Simulation summary

crystal  space group  system  method  B$_{0}$ [GPa]  experiment
BSb  F-43m  -  PET-OMAD-S (machine-learned potential)  99  -
B2 ScRu  Pm-3m  -  DFT-PBEsol  157  -
Al$_{2}$AsInP$_{2}$  No. 119  -  SCAN  79  -
CdZnTe2  P-4m2  -  PET-OMAD-S (machine-learned potential)  43  -
diamond cubic silicon  No. 227  at 6 GPa  DFT-PBE  114  Si (diamond, Fd-3m) at ambient pressure: bulk modulus 99 GPa
cubic titanium carbide  -  at 3 GPa  PET-OMAD-S (machine-learned potential)  291  TiC (NaCl structure, Fm-3m) at ambient pressure: bulk modulus 242 GPa (from elastic constants)
HfPtRuSi$_{2}$  No. 119  -  PET-OMat-S (machine-learned potential)  197  -
cesium auride  No. 221  at 1.5 GPa  DFT-PBEsol  23  -
potassium lutetium sulfide  No. 166  -  PET-OMAD-S (machine-learned potential)  43  -
griceite (lithium fluoride)  -  -  DFT-PBEsol  73  bulk modulus 67 GPa (298 K)
L10 PtZn  P4/mmm  at 5 GPa  DFT-PBEsol  230  -
GeMg$_{8}$Si$_{3}$  No. 221  -  PET-OMAD-S (machine-learned potential)  51  -
half-Heusler GeNiTi  No. 216  -  DFT (LDA)  175  -
Ag$_{3}$RhSc$_{4}$  No. 229  -  PET-OMAD-S (machine-learned potential)  99  -
YRu2Si2  I4/mmm  -  PET-OMAD-S (machine-learned potential)  148  -
AgAl$_{6}$  No. 148  -  PET-MAD-S 1.6 (machine-learned potential)  92  -